First-principles data

amorphous SiO2 with 4.1 OH/nm², bis(acetylacetonato)dicarbonylruthenium adsorbed on a full inhibitor layer of bis(dimethylamino)dimethylsilane (bound by SiMe2(NMe2)2 + H* → SiC4H12N* + C2H7N; 2.1 per nm²), less one molecule per cell,, 1.45 nm² of surface per supercell; transition-state theory on r2SCAN+rVV10 (remark: not checked against measurements; one patch of a glass that a learned potential made; the reference layer relaxed to a lower form; the slab has a lower form; with estimated vibrations); Arrhenius activation energy of molecular desorption (250 °C): 0.97 eV; log10 of the prefactor of molecular desorption in s⁻¹ (250 °C): 18.7; log10 of the rate constant of molecular desorption in s⁻¹ (150 °C): 7.2; log10 of the rate constant of molecular desorption in s⁻¹ (250 °C): 9.4; log10 of the rate constant of molecular desorption in s⁻¹ (350 °C): 10.9